Calculated properties

PET-OMat-S (machine-learned potential) gives hafnium zirconium nickel germanide (HfZrNi2Ge2) [Pmn2_1] a formation energy of -0.76 eV atom⁻¹.
r²SCAN predicts that the (110) surface plane of MgSc3Pd2 intermetallic [P4/mmm] (11.9 Å thick layer) has a mean nearest-neighbour (NN) spacing of 2.799 angstrom, a film thickness measured between the outermost atomic centers of 9.684 angstrom and a shortest nearest-neighbor distance of 2.619 angstrom.
PET-OMat-S (machine-learned potential) gives a neutral vacancy on the Ge sublattice in calcium cobalt nickel germanide (CaCoNiGe2) [I-4m2] (25 atoms per supercell, pure elements as reference) a formation enthalpy of 2.40 eV.
MS-B86bl gives neutral Nb on the Si site in Nb4C2SiSn [P-6m2] (32 atoms per supercell, pure elements as reference) (remark: doubtful: it includes the strain energy of another functional's geometry) a formation enthalpy of 2.72 eV.
HSE gives a neutral H interstitial in Ge7SSe5Te [Cm] (42-atom cell, from the pure elements) (remark: doubtful: it includes the strain energy of another functional's geometry) a formation enthalpy of 1.48 eV.
GGA-PBEsol predicts that a neutral vacancy on the Ga sublattice (site 2 of 3) in YCu6Ga6 intermetallic [C2/m] (26-atom supercell) has a density of states within about 0.4 eV of the Fermi energy of 0.331 states/eV per atom.
GGA-PBEsol predicts that a Gd-on-Y substitution in ThSi2-type YSi2 (1 in every 10 substituted) has a substitutional energy of -0.16 eV.
r2SCAN+rVV10 gives neutral Mn on the Ge site in YMnGeO5 [P-1] (32-atom supercell) a total magnetization of the cell of 5 Bohr magnetons and a maximum local spin moment of 3.395 Bohr magnetons.
HSE predicts that a neutral Pd self-interstitial in strontium palladium indium silicide (SrPd2InSi) [P4/nmm] (30-atom supercell) has a density of states within about 0.4 eV of the Fermi energy of 0.411 states/eV per atom.
GGA-PBEsol gives a P-on-Sb substitution (site 2 of 4) in In5AlAs2Sb4 [P1] (1 in every 12 substituted) a substitutional energy of -0.26 eV.
DFT-LDA gives YAu5 intermetallic [F-43m] a density of states within about 0.4 eV of the Fermi energy of 0.482 states/eV per atom.
GGA-PBEsol predicts that magnesium lanthanum arsenide (Mg2LaAs2) [P-3m1] has a density of states within about 0.4 eV of the Fermi energy of 0.374 states/eV per atom.
AM05 gives barium ruthenium oxide (BaRuO4) [I4_1/a] (remark: not the ground state) a maximum local spin moment of 1.016 Bohr magnetons.
optB86b-vdW gives a S-on-O substitution (next to 1 Lu and 2 Ta) in lutetium tantalum oxide (LuTaO4) [C2/m] (1 in every 24 substituted) (remark: doubtful: it includes the strain energy of another functional's geometry) a substitutional energy of 4.07 eV.
PET-OMAD-S (machine-learned potential) predicts that Cd5HgS3TeSe2 [Cm] has a mean atomic volume of 27.4 Å³ per atom.
DFT-LDA predicts that a neutral vacancy on the Ni sublattice (next to 6 Ga and 4 Ni) in ScNi5Ga7 intermetallic [C2] (26-atom supercell) (remark: doubtful: the average over energy may be far from the value at the Fermi level itself, and can even change the other way) has a density of states within about 0.4 eV of the Fermi energy of 0.525 states/eV per atom.